Calculated properties

Task: estimate the SevenNet-0 (machine-learned potential) result for SrCuTiO4 [I4mm].
Answer: formation enthalpy -2.05 eV per atom

Q: What does DFT-r2SCAN give for a nanosheet of Ge1 S2 Se2 Sn1 (uniaxial ε = +2% along the shortest lattice translation)?
A: The theoretical band-gap energy is 0.60 eV.

Task: estimate the DFT (LDA) result for Sr6PbSnO2 [P4/mmm].
Answer: lattice parameter a 5.046 Å, c-axis lattice parameter 10.09 Å, ρ_calc 5.715 g/cc, average nearest-neighbor distance ⟨dNN⟩ 2.729 Å, shortest O–neighbor distance in the first coordination shell 2.517 Å and longest O–neighbour distance in the first coordination sphere 2.526 Å

Q: What does DFT-PBEsol give for tetragonal Al2 Ba1 O6 Ti1 [P4/mmm, No. 123]?
A: The directional harmonic mean hole mass ⟨1/mh*⟩⁻¹ is 1.734 m_0.

Q: What does PBE+U give for trigonal Cr1 Cu6 F18 Ti2 [P-3m1, No. 164]?
A: The maximum site-projected spin moment is 2.960 μB.

Q: What does PBE+D3(BJ) give for orthorhombic H2 Li1 N1 [Pccn, No. 56]?
A: The formation enthalpy is -0.56 eV per atom.
In experiments on H2 Li1 N1 (I-4), the formation enthalpy is -179.5 kJ/mol (single crystal, 298 K).

Task: estimate the rev-vdW-DF2 result for AlPSe4 [I222].
Answer: volume 27.6 A^3/atom

Q: What does DFT-PBEsol give for rhombohedral Cd3 S3 Se1 Zn1 [R3m, No. 160]?
A: The lattice parameter a is 8.143 Å, the c-axis lattice parameter is 10.03 Å, the ρ_calc is 4.995 g/cc, the average nearest-neighbor distance ⟨dNN⟩ is 2.422 Å, the shortest Se–neighbor distance in the first coordination shell is 2.447 Å and the longest Se–neighbour distance in the first coordination sphere is 2.602 Å.